Calculated properties

Q: What does HSE06 (partly with r2SCAN force constants) + T-matrix and Boltzmann transport give for nickel in an interstitial position ($\mathrm{Ni_{i}}$) in 4H-SiC (4H structure with 1e20 cm⁻³ charge-neutral defects, mean over crystal directions) (remark: the same calculation in r2SCAN missed its lab check; from a small supercell, whose images affect the defect strongly)?
A: The κ$_{lat}$ at 300 K with defect-induced IFC changes alone (defect mass set to zero) is 342 W/(m·K).